DFT results

r2SCAN meta-GGA run on MoWS₃Te (Pm, #6), Mo_W[0] (next to 5 S and 1 Te), 24-atom cell, from the pure elements (remark: doubtful: it includes the strain energy of another functional's geometry) finished: E_f = -0.3 eV
r2SCAN meta-GGA run on SrCoGe2 (R-3m), (11-20) surface, 6.0 Å film (remark: doubtful: the cell isn't fully relaxed) finished: density of states N(E) averaged over approximately E_F ± 0.2 eV = 0.308 states/eV per atom, spin polarization P close to the Fermi level = 10.44 %, largest atomic spin magnetic moment = 1.803 Bohr magnetons
rVV10+SOC run on 4H-SnS₂, Ca_Sn, 1 in 8 (remark: doubtful) finished: total spin moment per cell = 0.921 Bohr magnetons, largest atomic spin magnetic moment = 0.088 Bohr magnetons, maximum on-site orbital magnetic moment (absolute value) = 0.004 Bohr magnetons
PET-OMat-S (machine-learned potential) run on BiHgAs(112̄0) slab (P3m1, #156), 6.1 Å film finished: surface energy γ = 0.2 J/m²
GGA-PBEsol run on In₄Rh₅Mn(110) slab (P4/mmm, #123), 8.9 Å film finished: density of states N(E) averaged over approximately E_F ± 0.2 eV = 0.700 states/eV per atom, spin polarization P close to the Fermi level = 16.66 %, largest atomic spin magnetic moment = 3.816 Bohr magnetons
N12 run on SnSi₇C₂Ge₆ (Imm2, #44), Oᵢ[0], 32-atom cell, from the pure elements (remark: doubtful: it includes the strain energy of another functional's geometry) finished: E_f = -3.6 eV
GGA-PBEsol run on Sr2PdAg, (110) film, about 13 Å thick, with Li for the outermost Ag finished: vacuum work function = 2.6 eV
r2SCAN meta-GGA run on Zn₈Pd (I4/mmm, #139), Ag_Zn (next to 2 Pd and 10 Zn), 1 in 24 finished: ΔE_sub = -0.1 eV
rVV10 run on NiTeS (P3m1, #156), atomically thin sheet, 1 layer (remark: doubtful) finished: vacuum work function = 4.5 eV
rev-vdW-DF2 run on MoWO₄ (P6̄m2, #187), Ta_W, under +2% of biaxial strain in the (0001) plane, 1 in 4 finished: ΔE_sub = -1.6 eV
GGA-PBEsol run on Na₃Sr₂CaSb₂Bi (Amm2, #38) finished: min. optical phonon freq. at Γ (imag. as negative) = 64.68 cm^-1
r2SCAN meta-GGA run on InCuLa (P31m, #157), Mg_In, 1 in 9 finished: unit-cell parameter a = 7.582 Å, c = 4.255 Å, average nearest-neighbor distance at the 12-coordinate dopant site = 3.201 Å, change in average atomic volume = 0.090 %
r2SCAN meta-GGA run on AlIn₅As₆ (R3, #146) finished: harmonic average of the effective mass of holes over crystal directions = 0.104 m_0
r2SCAN+D3(BJ) run on Ga₈Te₄SeS₃ (Pm, #6), Br_Te (site 4 of 4), 1 in 8 finished: ΔE_sub = 0.5 eV
GGA-PBEsol run on GaInCu₆ (P6̄m2, #187), In_Cu[0] (site 1 of 2), 24-atom cell finished: density of states N(E) averaged over approximately E_F ± 0.4 eV = 0.297 states/eV per atom
GGA-PBEsol run on Al₂Co₃Mo(101) slab (P4/mmm, #123), 5.2 Å film finished: vacuum work function = 4.2 eV
HSE06 hybrid DFT run on TaIrSi (F-43m), Os substituting for Ir, 1 in 16 (remark: doubtful: it includes the strain energy of another functional's geometry) finished: ΔE_sub = 1.9 eV
r2SCAN+SOC run on MgS (P42/mnm), P substituting for S, 1 in 16 finished: total spin moment per cell = 1 Bohr magnetons, largest atomic spin magnetic moment = 0.336 Bohr magnetons, maximum on-site orbital magnetic moment (absolute value) = 0.004 Bohr magnetons
SCAN+rVV10 run on NpLi₃O₄ (Fmmm, #69) finished: largest atomic spin magnetic moment = 2.106 Bohr magnetons
GGA-PBEsol run on ZnPtCoMn (F4̄3m, #216), Mn_Pt[0], 32-atom cell finished: density of states N(E) averaged over approximately E_F ± 0.4 eV = 0.734 states/eV per atom, spin polarization P close to the Fermi level = 21.66 %, total spin moment per cell = 36.97 Bohr magnetons, largest atomic spin magnetic moment = 3.128 Bohr magnetons
GGA-PBEsol run on Co₃Si (P6₃/mmc, #194), Cr_Co, 1 in 18 finished: ΔE_sub = 0.2 eV
r2SCAN meta-GGA run on CuNiSrSi (P6̄m2, #187), Ag_Cu, 1 in 8 finished: unit-cell parameter a = 4.084 Å, c = 10.59 Å, average nearest-neighbor distance at the 6-coordinate dopant site = 2.559 Å, change in average atomic volume = 1.225 %
GAM run on SnGe₃ (R3̄, #148) finished: computed band gap = 0.0 eV
PET-OMat-S (machine-learned potential) run on Co2BiO6 (P-31m) finished: elastic stiffness constant C44 = 80.86 GPa, Poisson's ratio (Hill) = 0.255, longitudinal sound velocity v_l (polycrystalline) = 5.542 km/s, isotropic aggregate V_S = 3.179 km/s, elastic Debye temperature θ_D = 474.1 K
r2SCAN meta-GGA run on BaSO₄ (Pnma, #62), Pb_Ba, 1 in 8 finished: unit-cell parameter a = 8.844 Å, lattice parameter b = 5.451 Å, c = 7.148 Å, average nearest-neighbor distance at the 10-coordinate dopant site = 2.814 Å, change in average atomic volume = -1.127 %
r2SCAN meta-GGA run on Sc₄Te₄Se (P1̄, #2) finished: density of states N(E) averaged over approximately E_F ± 0.4 eV = 0.468 states/eV per atom
HSE06 hybrid DFT run on Sn₃PdBa (I4mm, #107), V_Sn[0] (8-fold site), 25-atom cell finished: density of states N(E) averaged over approximately E_F ± 0.4 eV = 0.339 states/eV per atom
r2SCAN+SOC run on Sc10Ga3Sb3 (P-62m), neutral Sc-on-Sb antisite, 32-atom cell, from the pure elements (remark: doubtful: it includes the strain energy of another functional's geometry) finished: E_f = 4.0 eV
GGA-PBEsol run on Pd5Sn (C2/m), (100) surface, 16.5 Å film finished: vacuum work function = 4.7 eV
HSE06 hybrid DFT run on In₄NiCa (Cmcm, #63) (remark: doubtful: it includes the strain energy of another functional's geometry) finished: formation energy per atom = -0.4 eV per atom
r2SCAN meta-GGA run on AlRuMo (I4mm, #107), Hg_Al, 1 in 9 finished: density of states N(E) averaged over approximately E_F ± 0.4 eV = 0.519 states/eV per atom
r2SCAN meta-GGA run on ZnAu₂Sc₂Mg₃ (P4̄m2, #115), Zn_Au[0] (14-fold site), 32-atom cell finished: density of states N(E) averaged over approximately E_F ± 0.4 eV = 0.434 states/eV per atom